First-principles data

Task: estimate the MACE-MPA-0 (machine-learned potential) result for monoclinic Ba4SrCaO6 (#12).
Answer: modulus of rigidity (Hill average) 40.07 GPa, isotropic Young's modulus in the Voigt–Reuss–Hill (VRH) scheme 101.0 GPa, max. Γ phonon freq. (computed cell) 379.5 cm-1, Poisson's ratio (Voigt–Reuss–Hill average) 0.261, polycrystalline longitudinal elastic wave velocity v_l 4.787 km/s and transverse wave speed c_T in a polycrystalline solid 2.723 km/s

Task: estimate the PET-OMat-S (machine-learned potential) result for monoclinic CoNiCu6Al4 (#12).
Answer: modulus of rigidity (Hill average) 48.25 GPa, isotropic Young's modulus in the Voigt–Reuss–Hill (VRH) scheme 128.4 GPa, max. Γ phonon freq. (computed cell) 421.3 cm-1, energy of mixing ΔE_mix (reference states: NiCu3Al2 and CoCu3Al2, both in space group P-3m1) 5.137 meV atom⁻¹, Poisson's ratio (Voigt–Reuss–Hill average) 0.331 and polycrystalline longitudinal elastic wave velocity v_l 5.387 km/s